Simulation summary

Calculations on fluorine at the coincidence-lattice interface of molybdenum (110) with the tantalum-terminated (0001) face of WC-type TaN (solute coverage 1 atom per 1.05 nm², 15:14 coincidence cell, 0.4° rotation, TaN strained 1.4% and -0.7%) with r²SCAN (remark: not checked against measurements; an idealized interface, with no sites tried inside the TaN; the host has moments that may be an artifact) yield a ΔE<sub>seg</sub> (free surface) for a solute moving from a bulk Mo substitutional site onto the TaN fracture surface, negative if bound of -6.29 eV.
Calculations on S at the [001] Σ13 (510) symmetric tilt grain boundary in bcc Mo (one solute per 0.76 nm² of boundary area) with r²SCAN (remark: not checked against measurements) yield a free-surface segregation energy, ΔE<sub>seg</sub>^FS, relative to substitutional solute in bulk Mo, with the solute where cleavage leaves it (negative = segregation favored) of -4.95 eV.
Calculations on Si segregant at the Ti-terminated Mo(110)/TiN(111) coincidence interface (solute coverage 1 atom per 0.98 nm², 14:13 coincidence cell, 0.8° rotation, TiN strained 0.2% and -2.7%) with r²SCAN (remark: not checked against measurements; an idealized interface, with no sites tried inside the TiN) yield a free-surface segregation energy in molybdenum, solute on the Mo fracture surface, referenced to a bulk substitutional site (negative if bound) of -1.17 eV.
With r²SCAN, we obtain for Re at the Mo(110)/bcc Ta(110) coincidence interface (one solute per 0.63 nm² of interface, lattice-matched at 9:8 surface cells with a 19.5° twist, mismatch strain of 1.1% and 1.1% taken up by Ta) (remark: not checked against measurements; an idealized interface, with no sites tried inside the Ta; an atom of the conductor has entered the other material) an energy change on moving the solute from a substitutional site in bulk molybdenum to the tantalum fracture surface (negative if bound) of -0.26 eV.
Calculations on interfacial Ti at coincident Mo(110)/3C-SiC(111) (Si-terminated) (solute coverage 1 atom per 0.84 nm², 6:5 coincidence cell, 19.5° rotation, SiC strained 2.3% and 0.2%) with r²SCAN (remark: not checked against measurements; an idealized interface, with no sites tried inside the SiC) yield a free-surface segregation energy in molybdenum, solute on the Mo fracture surface, referenced to a bulk substitutional site (negative if bound) of -0.13 eV.
With r²SCAN, we obtain for Cl at the Mo(110)/α-quartz SiO<sub>2</sub>(0001) coincidence interface with O-terminated SiO<sub>2</sub> (solute coverage 1 atom per 1.19 nm², 17:6 coincidence cell, 4.7° rotation, SiO<sub>2</sub> strained -0.9% and -4.3%) (remark: not checked against measurements; an idealized interface, with no sites tried inside the SiO2; the partner has distorted; the conductor would break within itself first; the fracture surfaces are metastable; the bare oxygen-rich face may have a lower form) a free-surface segregation energy in molybdenum, solute on the Mo fracture surface, referenced to a bulk substitutional site (negative if bound) of -6.63 eV.
Calculations on W at the Mo(110)/β-Si<sub>3</sub>N<sub>4</sub>(0001) coincidence interface (solute coverage 1 atom per 1.05 nm², 15:2 coincidence cell, 19.5° rotation, Si<sub>3</sub>N<sub>4</sub> strained 3.6% and 1.5%) with r²SCAN (remark: not checked against measurements; an idealized interface, with no sites tried inside the Si3N4; may not be fully relaxed; includes a transfer of charge that parted faces wouldn't have) yield a ΔE<sub>seg</sub> (free surface) for a solute moving from a bulk Mo substitutional site onto the Si<sub>3</sub>N<sub>4</sub> fracture surface, negative if bound of 1.89 eV.
Calculations on fluorine at the coincidence-lattice interface between the (110) face of Mo and the (0001) face of Ti (one solute per 1.05 nm² of interface, lattice-matched at 15:14 surface cells with a 0.4° twist, mismatch strain of 1.4% and -0.6% taken up by Ti) with r²SCAN (remark: not checked against measurements; an idealized interface, with no sites tried inside the Ti; the partner has distorted; a lower, rearranged form isn't counted; the host has moments that may be an artifact) yield a free-surface segregation energy in molybdenum, solute on the Mo fracture surface, referenced to a bulk substitutional site (negative if bound) of -5.28 eV.
Calculations on Cl at the coincidence interface of Mo(110) with N-terminated wurtzite AlN(000-1) (one solute atom per 0.84 nm², matched at 6:5 surface cells, rotated by 19.5°, AlN strained by 1.4% and -0.6%) with r²SCAN (remark: not checked against measurements; an idealized interface, with no sites tried inside the AlN) yield a free-surface segregation energy in molybdenum, solute on the Mo fracture surface, referenced to a bulk substitutional site (negative if bound) of -6.27 eV.